Calculated properties

According to LDA, a BaTiO3–BaZrO3 perovskite superlattice with (001) orientation (1 and 1 cation planes in turn, stress-free, space group Pmc21, pseudocubic axes a ≤ b, single domain at 0 K and fixed strain) (remark: the same calculation in r2SCAN+rVV10 missed its lab check; the cell is polar, so this may be a frozen ferroelectric's response) has a mean out-of-plane relative permittivity over a field sweep of ±1 MV cm⁻¹ of 56.9, a polarization change ΔP_⊥ under 1 MV/cm applied normal to the layers of 4.95 μC/cm² and a stored energy density at an out-of-plane field of 1 MV/cm of 2.43 J/cm³.